DFT results

monoclinic Hg₂Se₃Zn(010) (space group Cc), terminated by HgZnSe over Se and, on the other side, terminated by HgSe over HgSe
functional: r2SCAN+rVV10
average surface energy: 0.37 J/m^2
average of the principal surface stresses (mean of both faces, tension positive): 0.3 N/m

trigonal Mg₂Sb₂Sr (space group P3̄m1), Hᵢ
functional: r2SCAN+rVV10 with HSE06 band edges
(+/-) transition level above the valence band: 0.48 eV
(+/-) transition level below the conduction band: 1.02 eV